Compound & System & Theory & Defect formation energy [eV] \\
\hline
NbS₂ (niobium disulfide) & V_Nb[0] center in a sheet, supercell size: 36 atoms, chemical potential limit: S-rich & PBE & 2.8 \\